Computed values

MoN₂Zr [P-3m1, #164], +1% biaxial strain in the (0001) plane by DFT (PBEsol) -> out-of-plane strain ε⊥ for the (0001) orientation -0.549 %
ordered Ta₀.₅Nb₀.₅C [P-6, #174], -0.8% biaxial strain in the (0001) plane by DFT (PBEsol) -> out-of-plane strain ε⊥ for the (0001) orientation 0.648 %
MoP [P-6m2], -1.6% biaxial strain in the (0001) plane by DFT (PBE) -> out-of-plane strain ε⊥ for the (0001) orientation 1.006 %
PtRh [R-3m, #166], -0.8% biaxial strain in the (0001) plane by DFT (PBEsol) -> out-of-plane strain ε⊥ for the (0001) orientation 0.686 %